{"compound": "monoclinic Cr₃MnV₆", "space_group": "P2₁/m", "method": "r2SCAN", "mean Bader charge (V) [e]": 0.37, "mean Bader charge (Cr) [e]": -0.47, "mean Bader charge (Mn) [e]": -0.80}
{"compound": "SrTiO3", "space_group": "P4mm", "method": "r2SCAN", "mean Bader charge (Sr) [e]": 1.63, "mean Bader charge (Ti) [e]": 2.33, "mean Bader charge (O) [e]": -1.32}
{"compound": "monoclinic MnNbPdSe₄", "space_group": "Cm", "method": "r2SCAN", "mean Bader charge (Mn) [e]": 1.13, "mean Bader charge (Pd) [e]": 0.04, "mean Bader charge (Nb) [e]": 1.62, "mean Bader charge (Se) [e]": -0.70}
{"compound": "tetragonal Ag₄CuLa₅", "space_group": "P4/mmm", "method": "r2SCAN", "mean Bader charge (La) [e]": 1.29, "mean Bader charge (Cu) [e]": -1.28, "mean Bader charge (Ag) [e]": -1.30}
{"compound": "rhombohedral ordered Sc₂RhIn₀.₅Ga₀.₅", "space_group": "R-3m", "method": "r2SCAN", "mean Bader charge (Sc) [e]": 1.52, "mean Bader charge (Rh) [e]": -1.94, "mean Bader charge (In) [e]": -0.98, "mean Bader charge (Ga) [e]": -1.23}
{"compound": "La2Pt6Sb", "space_group": "C2/m", "method": "r2SCAN", "mean Bader charge (La) [e]": 1.67, "mean Bader charge (Pt) [e]": -0.65, "mean Bader charge (Sb) [e]": 0.57}
{"compound": "tetragonal Bi₅Ca₈Sn", "space_group": "I-4", "method": "r2SCAN+rVV10", "mean Bader charge (Ca) [e]": 1.36, "mean Bader charge (Sn) [e]": -1.48, "mean Bader charge (Bi) [e]": -1.89}
{"compound": "PdPtAuBi", "space_group": "F-43m", "method": "r2SCAN", "mean Bader charge (Pd) [e]": -0.12, "mean Bader charge (Pt) [e]": -0.49, "mean Bader charge (Au) [e]": -0.20, "mean Bader charge (Bi) [e]": 0.80}
{"compound": "orthorhombic Ca₃Mg₉Pd₂", "space_group": "Immm", "method": "r2SCAN", "mean Bader charge (Ca) [e]": 1.28, "mean Bader charge (Mg) [e]": 0.46, "mean Bader charge (Pd) [e]": -3.97}
{"compound": "monoclinic O₅SeW", "space_group": "Cc", "method": "r2SCAN", "mean Bader charge (W) [e]": 3.12, "mean Bader charge (Se) [e]": 2.20, "mean Bader charge (O) [e]": -1.06}
{"compound": "tetragonal Ge₄Ir₃Mg₂Pt", "space_group": "P-4m2", "method": "r2SCAN", "mean Bader charge (Mg) [e]": 1.64, "mean Bader charge (Ir) [e]": -1.33, "mean Bader charge (Pt) [e]": -0.83, "mean Bader charge (Ge) [e]": 0.39}
{"compound": "SrRhGe", "space_group": "P213", "method": "r2SCAN", "mean Bader charge (Sr) [e]": 1.39, "mean Bader charge (Rh) [e]": -1.10, "mean Bader charge (Ge) [e]": -0.29}